| Crystal | Space group | Case | Method | Remark | Result |
|---|---|---|---|---|---|
| intermetallic WMoRu5Ag | Amm2 | (001) biaxial strain, ε = +1.6% | WC | doubtful: the average over energy may be far from the value at the Fermi level itself, and can even change the other way | near-Fermi-level density of states (DOS, window half-width ≈ 0.2 eV) 0.837 states/eV per atom |
| As2Ga2S3Te3 | R3m | -1% biaxial strain in the (0001) plane | r2SCAN+rVV10 | doubtful: the average over energy may be far from the value at the Fermi level itself, and can even change the other way | near-Fermi-level density of states (DOS, window half-width ≈ 0.2 eV) 0.152 states/eV per atom |
| intermetallic HfNiGa | P-62m | uniaxial strain ∥ [0001]: +2% | SCAN | - | near-Fermi-level density of states (DOS, window half-width ≈ 0.2 eV) 0.352 states/eV per atom |
| intermetallic Ta3VCo2 | Fmm2 | uniaxial strain ∥ [001]: +0.5% | PBEsol | - | near-Fermi-level density of states (DOS, window half-width ≈ 0.2 eV) 0.910 states/eV per atom; E_strained − E_unstrained 0.230 meV per atom; uniaxial stress σ (positive in tension) 0.978 GPa |
| Ta2C3 (tantalum carbide) | Cmcm | - | LDA | - | near-Fermi-level density of states (DOS, window half-width ≈ 0.2 eV) 0.307 states/eV per atom |
| Ti2Co2Pd2GaAl | P-4m2 | lattice fixed to that of Mn2Co2Pd2GaAl | PBEsol | - | near-Fermi-level density of states (DOS, window half-width ≈ 0.2 eV) 0.869 states/eV per atom; DOS spin polarization near EF -4.36 %; maximum local spin moment 0.258 μB |
| EuMg5 | F-43m | - | r2SCAN | - | near-Fermi-level density of states (DOS, window half-width ≈ 0.2 eV) 0.883 states/eV per atom; DOS spin polarization near EF 36.37 %; maximum local spin moment 6.590 μB; ΔE relative to P6/mmm 25.69 meV per atom |
| LaLuN2 (lanthanum lutetium nitride) | P4/mmm | - | r2SCAN | - | near-Fermi-level density of states (DOS, window half-width ≈ 0.2 eV) 0.039 states/eV per atom; arithmetic mean of the Voigt and Reuss shear moduli 98.09 GPa; Young's modulus E in the Hill approximation 241.6 GPa; elastic tensor component C11 273.3 GPa; elastic tensor component C12 83.59 GPa; elastic tensor component C13 88.54 GPa |
| Ca4Se3 (calcium selenide) | R-3m | - | LDA | - | near-Fermi-level density of states (DOS, window half-width ≈ 0.2 eV) 0.190 states/eV per atom |
| intermetallic Mg7Sn | Fm-3m | (001) biaxial strain, ε = +3% | PBEsol | - | near-Fermi-level density of states (DOS, window half-width ≈ 0.2 eV) 0.416 states/eV per atom; E_strained − E_unstrained 6.777 meV per atom; direction-averaged in-plane stress σip (positive for tension) 1.307 GPa |
| Ba2ScBiN6 (barium scandium bismuth nitride) | P4/mmm | - | AM05 | - | near-Fermi-level density of states (DOS, window half-width ≈ 0.2 eV) 1.059 states/eV per atom |
| HfAlGe | Cmcm | +1.5% biaxial strain in the (001) plane | LDA | - | near-Fermi-level density of states (DOS, window half-width ≈ 0.2 eV) 0.414 states/eV per atom; E_strained − E_unstrained 3.537 meV per atom; direction-averaged in-plane stress σip (positive for tension) 2.313 GPa |
| intermetallic BaZnPb6 | P4/mmm | lattice fixed to that of BaZnIn6 | mTASK | doubtful | near-Fermi-level density of states (DOS, window half-width ≈ 0.2 eV) 0.340 states/eV per atom |
| intermetallic MnAu3 | I4/mmm | - | PBEsol | not the ground state | near-Fermi-level density of states (DOS, window half-width ≈ 0.2 eV) 0.479 states/eV per atom; DOS spin polarization near EF -37.93 %; arithmetic mean of the Voigt and Reuss shear moduli 34.83 GPa; Young's modulus E in the Hill approximation 97.33 GPa; elastic tensor component C11 189.6 GPa; elastic tensor component C12 136.3 GPa |
| Rh4Ga3Ge (rhodium gallium germanide) | R3 | - | LDA | - | near-Fermi-level density of states (DOS, window half-width ≈ 0.2 eV) 0.557 states/eV per atom |
| TiBrI2 | Ama2 | uniaxial strain ∥ [010]: +3% | vdW-DF-cx | doubtful: the k-mesh, or the interpolation on it, may be too coarse | near-Fermi-level density of states (DOS, window half-width ≈ 0.2 eV) 1.200 states/eV per atom; DOS spin polarization near EF 83.75 %; maximum local spin moment 0.452 μB |
| Ba2Li6In | P-3m1 | +3% uniaxial strain along [0001] | LDA | doubtful: the k-mesh, or the interpolation on it, may be too coarse | near-Fermi-level density of states (DOS, window half-width ≈ 0.2 eV) 0.598 states/eV per atom; E_strained − E_unstrained 0.926 meV per atom; uniaxial stress σ (positive in tension) 0.554 GPa |
| Fe7Sn | I4/mmm | - | PBEsol | - | near-Fermi-level density of states (DOS, window half-width ≈ 0.2 eV) 0.845 states/eV per atom; DOS spin polarization near EF -10.84 %; maximum local spin moment 2.442 μB |
| Nb3Mo3Ni2 | P4mm | - | MS0 | - | near-Fermi-level density of states (DOS, window half-width ≈ 0.2 eV) 0.906 states/eV per atom |
| BaCoRhP2 (barium cobalt rhodium phosphide) | I-4m2 | - | rMGGAC | - | near-Fermi-level density of states (DOS, window half-width ≈ 0.2 eV) 0.719 states/eV per atom |
| ScPtNS | P4/mmm | - | revTPSS | - | near-Fermi-level density of states (DOS, window half-width ≈ 0.2 eV) 0.233 states/eV per atom; ⟨vF⟩ 10.06 10⁵ m/s |
| La2Ni4Sb2CN | C2/m | +1.5% uniaxial strain along [010] | r2SCAN+SOC | - | near-Fermi-level density of states (DOS, window half-width ≈ 0.2 eV) 0.674 states/eV per atom |
| hcp Cu | - | (0001) biaxial strain, ε = +3% | r2SCAN | - | near-Fermi-level density of states (DOS, window half-width ≈ 0.2 eV) 0.306 states/eV per atom; ⟨vF⟩ 10.09 10⁵ m/s; E_strained − E_unstrained 17.52 meV per atom; direction-averaged in-plane stress σip (positive for tension) 7.598 GPa |
| intermetallic PdCo2Pt5Ni2 | P2/m | - | PBEsol | - | near-Fermi-level density of states (DOS, window half-width ≈ 0.2 eV) 1.181 states/eV per atom; DOS spin polarization near EF -46.94 %; arithmetic mean of the Voigt and Reuss shear moduli 104.0 GPa; Young's modulus E in the Hill approximation 274.1 GPa; maximum local spin moment 1.927 μB; Poisson's ratio (Voigt–Reuss–Hill average) 0.318 |
| Co8Ge (cobalt germanide) | I4/mmm | - | LDA | - | near-Fermi-level density of states (DOS, window half-width ≈ 0.2 eV) 1.093 states/eV per atom; DOS spin polarization near EF -44.65 %; maximum local spin moment 1.336 μB |
| intermetallic HfNi5 | Cmmm | - | HSE06 | - | near-Fermi-level density of states (DOS, window half-width ≈ 0.2 eV) 0.391 states/eV per atom |
| TiMoN2 | P4/mmm | - | PBEsol | - | near-Fermi-level density of states (DOS, window half-width ≈ 0.2 eV) 0.568 states/eV per atom; ⟨vF⟩ 5.525 10⁵ m/s |
| La2Ir4GeSi3 | P-4m2 | - | N12 | doubtful | near-Fermi-level density of states (DOS, window half-width ≈ 0.2 eV) 0.593 states/eV per atom |
| Cu2Zn2SSe3 | Cmmm | - | r2SCAN-L | - | near-Fermi-level density of states (DOS, window half-width ≈ 0.2 eV) 0.364 states/eV per atom |
| TaTe2 (tantalum telluride) | Fmm2 | - | HSE06+D3(BJ) | - | near-Fermi-level density of states (DOS, window half-width ≈ 0.2 eV) 0.644 states/eV per atom; ⟨vF⟩ 3.697 10⁵ m/s |
| intermetallic PdAu3Sn6 | P3m1 | -2.4% (0001) biaxial strain, out-of-plane dimension fixed | r2SCAN | doubtful: the average over energy may be far from the value at the Fermi level itself, and can even change the other way | near-Fermi-level density of states (DOS, window half-width ≈ 0.2 eV) 0.381 states/eV per atom |
| Cu2SiSe4 | I-42m | - | BEEF-vdW | - | near-Fermi-level density of states (DOS, window half-width ≈ 0.2 eV) 0.819 states/eV per atom |